Computed values

aqueous reaction of water with the Sc₂O₃ model cluster ScF₂(H₂O)-OSc(OH)₂(H₂O) that breaks the Sc–O bond, hydrolysis in pure water, 3 additional explicit water molecules
functional: ωB97M-V/SMD//B3LYP-D4
remark: this method missed its lab check; the metal has fewer neighbors than in many solids, so may react far more easily than its film; the metal may hold too few waters; ωB97M-V's barriers on metals are below measured ones; forms with a further bridge, which can be much lower, were left out
Gibbs energy barrier at 25 °C (largest rise from the reactants or any minimum reached first): 50.6 kJ/mol
log10 of the Eyring rate per bond in s⁻¹ (25 °C, in pure water): 3.9